| Formula | Space group | System | Functional | Remark | Result |
|---|---|---|---|---|---|
| PdAgO2 | P63/mmc | - | PBEsol+DMFT | - | maximum dynamically screened moment of a d shell in the paramagnetic state 0.621 μB; largest instantaneous d-shell magnetic moment 1.263 μB; QP mass enhancement 1.929 |
| LuMnNO | P4/mmm | - | PBEsol+DMFT | not the ground state | maximum dynamically screened moment of a d shell in the paramagnetic state 4.780 μB; largest instantaneous d-shell magnetic moment 4.803 μB |
| Heusler MnFe2Si | - | under uniaxial strain of +1.5% in the [001] direction | PBEsol+DMFT | - | maximum dynamically screened moment of a d shell in the paramagnetic state 2.652 μB; largest instantaneous d-shell magnetic moment 3.002 μB |
| R-phase BiFeO3 | - | +2% biaxial strain in (10-10), no Poisson relaxation | PBEsol+DMFT | - | maximum dynamically screened moment of a d shell in the paramagnetic state 4.700 μB; largest instantaneous d-shell magnetic moment 4.726 μB |
| TiO | P-6m2 | - | PBEsol+DMFT | - | maximum dynamically screened moment of a d shell in the paramagnetic state 0.000 μB; largest instantaneous d-shell magnetic moment 1.450 μB |
| α-Sr2CrO4 | I4/mmm | - | PBEsol+DMFT | - | maximum dynamically screened moment of a d shell in the paramagnetic state 1.804 μB; largest instantaneous d-shell magnetic moment 2.300 μB; QP mass enhancement 3.455 |
| NbAgCo3Ni | R3m | biaxially strained by -0.75% in the (0001) plane | PBEsol+DMFT | - | maximum dynamically screened moment of a d shell in the paramagnetic state 0.533 μB; largest instantaneous d-shell magnetic moment 1.767 μB; QP mass enhancement 1.894 |
| CrIrTe | Cmcm | - | PBEsol+DMFT | - | maximum dynamically screened moment of a d shell in the paramagnetic state 0.247 μB; largest instantaneous d-shell magnetic moment 2.005 μB; QP mass enhancement 1.246 |